Formula & Space group & Method & Remark & Mixing enthalpy with respect to P213 PtAl and P213 CoAl [meV/atom] \\
\hline
Co3PtAl4 & R3 & PBEsol+SOC & doubtful: it includes the strain energy of another functional's geometry & 12.66 \\